First-principles data

Task: estimate the r2SCAN+rVV10 result for KTlPbS2 in C2/m.
Answer: energy above the convex hull 94 meV atom⁻¹, energy of cohesion 3.23 eV atom⁻¹, crystallographic density D_x 5.54 g/cm3 and formation energy with SOC -0.673 eV atom⁻¹

Task: estimate the r2SCAN+U result for ZnCr2PaO8 in F222.
Answer: saturation magnetization 0.23 T